Simulation summary

GGA-PBEsol run on BiSbTe₃, atomically thin sheet (remark: without LO-TO splitting) finished: highest optical phonon frequency at Γ = 170 cm^-1
PET-OMat-S (machine-learned potential) run on cubic Br₆Cs₂Sn (space group Fm3̄m) (remark: without LO-TO splitting) finished: highest optical phonon frequency at Γ = 196 cm^-1 [experimental value: highest zone-centre phonon 222 cm⁻¹ (298 K, nu3 (t1u) mode)]
PET-OMat-S (machine-learned potential) run on PdVSi2 (space group Pmc21) (remark: without LO-TO splitting) finished: highest optical phonon frequency at Γ = 407 cm^-1
DFT-LDA run on CdZnHg2Te4 (space group P-42m), +3% uniaxial strain along [001] (remark: without LO-TO splitting) finished: highest optical phonon frequency at Γ = 174 cm^-1